Calculated properties

Q: What does r²SCAN+D3(BJ)-ATM give for Ag₃NaRb₂Cs₂S₄ [Fmm2] (in the Cs₂Rb₂K₃NaS₄ lattice)?
A: The relative permittivity ε_r (electronic contribution, averaged over directions) is 4.340 and the n_avg (long-wavelength limit, mean over directions) is 2.083.

Task: estimate the DFT-r2SCAN result for ordered Ba₀.₅Sr₁.₅MgSbAs [Cm].
Answer: m_h* (harmonic average over directions) 0.453 m_e, highest phonon frequency at q = 0 for the cell used in the calculation 255.2 cm⁻¹ and mixing enthalpy with respect to Cm BaSr₃Mg₂Sb₄ and Cm BaSr₃Mg₂As₄ -2.261 meV atom⁻¹